Simulation summary

compound, case, method, remark, result
"clean, unfunctionalized surface of amorphous HfO2", "reaction [C6H5N]H* + Hf(NMe2)4 → [C6H5N]Hf(NMe2)3* + HNMe2 (Hf(NMe2)4 = tetrakis(dimethylamido)hafnium) at a full inhibitor layer of aniline (bound by aniline → C6H6N* + H*; 1.7 per nm²), less one molecule per cell,, 1.19 nm² cell", rev-vdW-DF2//r2SCAN+rVV10, not checked against measurements; one patch of a glass that a learned potential made; the reference layer relaxed to a lower form, ETS relative to the separated reactants -1.40 eV; Ea from the adsorbed state 1.16 eV; energy change of reaction from isolated reactants to adsorbed products -2.23 eV; net reaction energy with reactants and products at infinite separation -1.63 eV
bare (110) face of tungsten, "reaction Hf(NMe2)4 → C8H23HfN4* + H* (by C-H scission; Hf(NMe2)4 = tetrakis(dimethylamido)hafnium) at a full inhibitor layer of octylphosphonic acid (bound by OctPO3H2 → PC8H18O3* + ½ H2; 5.4 per nm²), 1.48 nm² cell, gas at 10 Pa", transition-state theory on r2SCAN+rVV10, "not checked against measurements; a surface atom is drawn up, over an unknown barrier; from a constrained structure, not a true saddle; its electronic state is in doubt; the final products' energy is unknown; with estimated vibrations", "log10(net TOF / s⁻¹) at 150 °C, without competing reactions -154.5; log10(net TOF / s⁻¹) at 250 °C, without competing reactions -126.2; log10(net TOF / s⁻¹) at 350 °C, without competing reactions -107.0"
"methylated amorphous SiO2 (a model of SiOCH), with 2.8 Si-CH3 and 1.4 OH per nm², carrying the product of O-H* + Mo(NMe2)4 → O-Mo(NMe2)3* + HNMe2", "H2 adsorbed, 1.45 nm² cell", HSE06-D3(BJ)//r2SCAN+rVV10, not checked against measurements; a bond of the adsorbed molecule is much longer than in the gas; one patch of a glass that a learned potential made; the slab may have a lower form, molecular adsorption energy (negative if bound) -0.03 eV
bare (111) face of copper, "reaction Al(iBu)3 → C12H26Al* + H* (by C-H scission; Al(iBu)3 = triisobutylaluminium) at a full inhibitor layer of aniline (bound by aniline → C6H6N* + ½ H2; 5.4 per nm²), less one molecule per cell,, 1.48 nm² cell", optB88-vdW//r2SCAN+rVV10, not checked against measurements, "ETS relative to the separated reactants 0.95 eV; Ea from the adsorbed state 1.91 eV; ΔE‡ shift of the TS level by the inhibitor (inhibited − uninhibited, best site on each) 1.57 eV; energy change of reaction from isolated reactants to adsorbed products 0.55 eV"
bare TiN(100) surface, "reaction MoO2Cl2 → MoO2Cl* + Cl* at a full inhibitor layer of 1,3-diisopropylimidazol-2-ylidene (bound by IiPr → C9H15N2* + ½ H2; 1.7 per nm²), less one molecule per cell,, 1.78 nm² cell, gas at 10 Pa", transition-state theory on rev-vdW-DF2//r2SCAN+rVV10, "not checked against measurements; its electronic state is in doubt; the product can fall back, so it assumes a further step that takes 1 s; with estimated vibrations", "log10(net TOF / s⁻¹) at 250 °C, without competing reactions -5.2; log10(net TOF / s⁻¹) at 400 °C, without competing reactions -3.8; log10(net TOF / s⁻¹) at 550 °C, without competing reactions -2.9"
bare (0001) face of ruthenium, "reaction NiCp2 → C10H9Ni* + H* (by C-H scission; NiCp2 = bis(cyclopentadienyl)nickel) at a full inhibitor layer of aniline (bound by aniline → C6H6N* + ½ H2; 1.9 per nm²), 1.57 nm² cell, gas at 10 Pa", transition-state theory on optB88-vdW//r2SCAN+rVV10, "not checked against measurements; assumes that the H is carried off; from a constrained structure, not a true saddle; the top may be a constrained point on the way into the layer; with estimated vibrations", "log10(net TOF / s⁻¹) at 150 °C, without competing reactions 4.3; log10(net TOF / s⁻¹) at 250 °C, without competing reactions 4.2; log10(net TOF / s⁻¹) at 350 °C, without competing reactions 3.7"